| Crystal | Symmetry | Functional | r2SCAN-calculated gap including spin-orbit effects [eV] |
|---|---|---|---|
| monoclinic Ca4CeN4 | C2/m | r²SCAN + SOC | 0.62 |
| trigonal YInTeO6 | P-31c | r²SCAN + SOC | 3.61 |
| tetragonal HgGa2Po4 | I-4 | r²SCAN + SOC | 0.00 |
| tetragonal CsNa2PSe4 | I-42m | r²SCAN + SOC | 2.06 |